compound & space group & method & result \\
\hline
Ba2LaInTe4 & P2/m & r2SCAN + SOC & valence spin splitting 0.00 meV; valence spin splitting coefficient α 0.00 eV Å; conduction spin splitting 0.00 meV; conduction spin splitting coefficient α 0.00 eV Å \\
KRaLaWO6 & F-43m & r²SCAN & electron density of states mass 2.1 m_e; effective density of conduction states at 300 K 7.7e+19 per cm³; distance to the next conduction band 0.86 eV; hole mass 2.9 m_e; hole density of states mass 11 m_e; effective density of valence states at 300 K 9e+20 per cm³ \\
K3Pr(PO4)2 & P21/m & r²SCAN & bulk modulus 57 GPa \\
AgGa4S7 & Pmn21 & r2SCAN+rVV10 & site moments (Ag) 0.06 μB \\